Calculated properties

When gaseous SnClI2⁻ (singlet, anion of: chlorodiiodotin) is calculated with ωB97X-D3(BJ), the distance between Sn and Cl is 2.443 Å, the Sn–I distance (center to ligand) is 2.788 Å, the smallest chlorine–tin–iodine angle is 96 deg, the θ<sub>max</sub>(Cl–Sn–I) is 97 deg and the θ_I-Sn-I is 97 deg.
We ran ωB97X-D3(BJ) on gaseous SnClI (name: chloroiodotin) and found that its distance between Sn and Cl is 2.352 Å, its distance between Sn and I is 2.667 Å and its θ_Cl-Sn-I is 98 deg.
We ran ωB97X-D3(BJ) on the complex of Sn(CH<sub>3</sub>)Cl<sub>3</sub> with Al(CH<sub>3</sub>)<sub>2</sub>Cl formed when SnCl<sub>4</sub> and Al(CH<sub>3</sub>)<sub>3</sub> exchange ligands in the gas phase (singlet spin state) and found that its interatomic distance R(Sn-Cl) for the bond cleaved during the reaction is 2.90 Å, its tin-chlorine bond order from Mayer analysis for the bond that the reaction breaks is 0.30, its interatomic distance R(Al-C) for the bond cleaved during the reaction is 4.21 Å, its aluminum-carbon bond order from Mayer analysis for the bond that the reaction breaks is 0.00, its distance between the Sn and C atoms that become bonded in the reaction is 2.10 Å and its Mayer bond index of the Sn-C bond that the reaction creates is 1.10.
We ran ωB97X-D3(BJ) on gaseous SnCl2(OH)2⁺ (doublet, cation of: dichlorodihydroxotin) and found that its Sn–Cl distance (center to ligand) is 2.222 Å, its Sn–O distance (center to ligand) is 2.010 Å, its θ_Cl-Sn-Cl is 124 deg, its smallest chlorine–tin–oxygen angle is 110 deg, its θ<sub>max</sub>(Cl–Sn–O) is 116 deg and its θ_O-Sn-O is 68 deg.